Calculated properties

compound; case; functional; remark; harmonic vibrational frequency [cm-1]
OH-terminated α-cristobalite SiO2(101) with 4.9 single Si-OH groups per nm²; "band of the O-H stretch of weakly hydrogen-bonded OH bonded to Si (the lower in wavenumber of 2 such; one mode per cell) at the reacting site before the step O-H* + SiH3(NiPr2) → O-SiH3* + HNiPr2, 1.6 nm² cell"; rev-vdW-DF2; such values missed their lab check in r2SCAN+rVV10; 3540